Bi₄Y₃La (space group Cmmm) / r²SCAN+rVV10 / reflectance at 450 nm: 41 % / reflectance at 550 nm: 40 % / reflectance at 633 nm: 41 % / reflectance at 650 nm: 40 %
perovskite potassium copper fluoride (space group I4/mcm) / r²SCAN shifted to the HSE06 gap / refractive index n (λ → ∞): 1.65 / electronic contribution to the dielectric constant: 2.71 / refractive index n (λ = 589 nm): 1.69 / optical birefringence (λ → ∞): 0.026 / Δn(589 nm): 0.043 / Abbe number: 17
fergusonite yttrium niobate (space group C2/c) / r2SCAN / energy offset between the first and second valence bands: 0.10 eV
Zn₃Au₅Y₄ (space group Pm) / r2SCAN / mean Bader charge on yttrium atoms: 1.76 e / mean Bader charge on gold atoms: -1.36 e / mean Bader charge on zinc atoms: -0.08 e